NaAuBaTeSe in #3 by r2SCAN+rVV10 (remark: doubtful: it includes the strain energy of another functional's geometry) → NaAuBaSe2–NaAuBaTe2 mixing energy (P2/c endmembers as reference) 7.272 meV per atom
Na2Au2Ba2TeSe3 in P1 by DFT (LDA) (remark: doubtful: it includes the strain energy of another functional's geometry) → NaAuBaSe2–NaAuBaTe2 mixing energy (P2/c endmembers as reference) 4.662 meV per atom